Simulation summary

Crystal & System & Functional & Remark & Position of the 0/-1 charge transition level relative to the valence-band maximum of 4H-SiC [eV] \\
\hline
Si substituting for C close to the interface of SiO2 with the polar 4H-SiC surfaces & SiO2 on C-face 4H-SiC(000-1), interface 2, 3.0 Å deep in the 4H-SiC, site with 4 Si neighbours & HISS & one site in one model; one charge is only metastable; the same calculation in HSE06 missed its lab check & 3.93 \\